Simulation summary

indium selenide In2Se (space group No. 164), point defect Cd_In, 1 in 18
functional: r2SCAN
substitution energy: -0.1 eV

Bi2Pt2O7 (space group Fd-3m), As substituting for Bi, 1 in 8
functional: PBEsol
substitution energy: 0.7 eV

ordered Hf0.875Ti0.125C (space group No. 12), point defect Sc_Hf (site 4 of 4), 1 in 14
functional: PBEsol
substitution energy: 1.1 eV

Mg-Cu-In compound Mg4CuIn (space group No. 15), point defect Zn_Mg (13-fold site), 1 in 16
functional: PBEsol
substitution energy: 0.4 eV

Heusler MnCo2Si (space group No. 225), point defect Sb_Si, 1 in 8
functional: PBEsol
substitution energy: 2.0 eV

ReSTe (space group No. 119), point defect Co_Re, 1 in 8
functional: r2SCAN+rVV10
substitution energy: 1.3 eV

BaAl (space group R-3m), Si substituting for Al, 1 in 14
functional: PBEsol
substitution energy: -0.7 eV

ZrTiTe4 (space group P2/m), Sn substituting for Ti, 1 in 4
functional: rVV10
substitution energy: 1.9 eV

Y-Pd-Ag compound Y4Pd2Ag (space group No. 166), point defect Cd_Pd, 1 in 8
functional: PBEsol
substitution energy: 1.1 eV

half-Heusler TiNiSb, point defect Pt_Ni, 1 in 8
functional: TM
remark: doubtful: it includes the strain energy of another functional's geometry
substitution energy: -0.1 eV

Sr2Cu3ZnSn4 (space group C222), Bi substituting for Sn (site 1 of 3), 1 in 12
functional: r2SCAN
substitution energy: 0.3 eV

lanthanum zirconium chromium nitride LaZr2CrN4 (space group No. 11), point defect O_N (next to 1 Cr), 1 in 16
functional: HSE06
substitution energy: -2.0 eV